* non-crystalline InGaZnO4 formed by cooling at 3 kelvin per picosecond, Ga atom (bonded to 4 O; 2.94 Å from the defect) at an O vacancy (charge +2; the missing O was bonded to 2 In and 1 Zn; nearest metals In at 2.2 Å, Zn at 2.5 Å, Ga at 2.9 Å, In at 3.4 Å and Zn at 3.5 Å): LAK on r2SCAN geometries (remark: such values missed their lab check; a learned potential made the glass) quadrupole coupling C_Q of ⁷¹Ga -14.4 MHz